Simulation summary

At the r2SCAN+rVV10 level, KAuPaTe4 in P21/m shows a minimum gold–tellurium bond distance d_min of 2.63 Å, a minimum protactinium–tellurium bond distance d_min of 3.02 Å and a minimum potassium–tellurium bond distance d_min of 3.46 Å.
At the r2SCAN+U+rVV10 level, NiCoCl4 in P2/m shows a mh* (∥ b) of 1.7 m_e and a m*h,a of 2.2 m_e.
At the r2SCAN meta-GGA level, AgScS2 in P-3m1 shows a B/G of 3.91, a P-wave velocity VP of 4.72 km/s, a shear-wave speed cs of 2.06 km/s, a Debye velocity of 2.33 km/s, a Debye temperature θD of 258 K and a minimum phonon thermal conductivity of 0.68 W/(m K).
According to r2SCAN meta-GGA, Pd4AgGa in Cmmm has a plasma frequency of 5.45 eV, a √⟨v_F²⟩ of 6.93 ×10⁵ m/s, a product of resistivity and mean free path of 12.3 ×10⁻¹⁶ Ω m², a minimum plasma frequency of 4.67 eV, a largest principal value of ωp of 5.97 eV and a resistivity–mean free path product along the best axis of 10.4 ×10⁻¹⁶ Ω m².
According to r2SCAN meta-GGA, HfNiRh2 in P4/mmm has a shear modulus of 103 GPa, a Young's modulus of 266 GPa, a transverse contraction ratio of 0.29, a crystallographic density Dx of 12.8 g/cm^3, a bulk modulus of elasticity of 214 GPa and a universal anisotropy factor AU of 0.61.
At the r2SCAN meta-GGA level, BaSrAg4 in Immm shows a ρλ figure of merit along the worst transport axis of 29.9 ×10⁻¹⁶ Ω m².
At the r2SCAN+rVV10 level, the 193Ir Mössbauer spectrum of MnIrSb6 in C2/m shows an Ir Mössbauer isomer shift with respect to iridium metal of -0.45 mm/s.
At the HSE06 hybrid DFT level, Sr3CoN3 in P6_3/m shows a calculated smallest direct gap of 1.14 eV.
At the r2SCAN meta-GGA level, NiHf3S6 in R-3 shows an average Ni Bader charge of 0.62 e, an average Hf Bader charge of 2.11 e and an average S Bader charge of -1.16 e.
At the r2SCAN+rVV10 level, Ni2MnTe6 in C2/m shows a minimum nickel–tellurium bond distance d_min of 2.55 Å and a minimum manganese–tellurium bond distance d_min of 2.70 Å.
According to r2SCAN meta-GGA, Zn4P6N12S in I-43m has an electron DOS mass mde of 0.83 m_e, a CB effective density of states at room temperature of 1.9e+19 per cm³, a CB1–CB2 separation of 0.28 eV, a hole effective mass mp* of 2.8 m_e, a DOS effective mass m*_DOS (holes) of 9.0 m_e and a valence band effective density of states Nv at room temperature of 6.8e+20 per cm³.
At the r2SCAN meta-GGA level, Cu3AuZn4 in P4/mmm shows a shear modulus of 33.9 GPa, a Young's modulus of 93.8 GPa, a transverse contraction ratio of 0.38, a crystallographic density Dx of 10.1 g/cm^3, a bulk modulus of elasticity of 134 GPa and a universal anisotropy factor AU of 8.2.